Formula & Case & Theory & Remark & Result \\
\hline
amorphous SiO$_{2}$ surface with a coverage of 4.1 OH/nm² & etch step (*O)2SiF2 + FNO(g) → (*O)SiF3 + *ONO (FNO breaking the Si-O back bond; once the site has reacted with 1 HF), Si site with initial bond lengths Si-F 1.57, 1.58 Å and Si-O 1.60, 1.61 Å, breaking the 1.61 Å bond, 1.45 nm² cell & r²SCAN+rVV10 & one patch of a glass that a learned potential made; one site of one small amorphous model; the surface is metastable, as it has a lower form & d(Si–F) of the new bond in the product 1.57 angstrom; d(O–N) of the new bond in the product 1.58 angstrom \\
Si(110), with one H on each top Si atom & etch step (*Si)(*SiH)2SiH + HF(g) + NH3(g) → (*Si)(*SiH)2SiF + H2(g) + NH3(g) (HF replacing H, with NH3 as the proton's relay), 1.25 nm² cell & r²SCAN+rVV10 & - & d(Si–F) of the new bond in the product 1.62 angstrom \\
β-phase Si$_{3}$N$_{4}$ (0001) surface functionalized with OH at 6.0 groups/nm² and NH at 6.0 groups/nm² & etch step (*N)2(*NH)Si(OH) + HF(g) → (*N)(*NH)SiF(OH) + *NH (HF breaking the Si-N back bond (to *N), with a neighbouring group of the surface as the proton's relay), lateral cell size: 1.50 nm² & r²SCAN+rVV10 & the surface is metastable, as it has a lower form & d(Si–F) of the new bond in the product 1.62 angstrom; d(O–H) of the new bond in the product 0.97 angstrom; d(N–H) of the new bond in the product 1.01 angstrom \\
Si0.5Ge0.5(100)-(2×1), with one H on each dimer atom & etch step (*Ge)(*GeH)(*Si)SiH + F2(g) → (*Ge)(*Si)SiHF + *GeHF (F2 breaking the Si-Ge dimer bond), at a site where one Si atom starts bonded to H at 1.49, Si at 2.36, Ge at 2.40, Ge at 2.45 Å, 1.22 nm² cell & r²SCAN+rVV10 & one random arrangement of the alloy & bond length of the newly formed Si–F bond in the product state 1.60 angstrom; bond length of the newly formed Ge–F bond in the product state 1.77 angstrom \\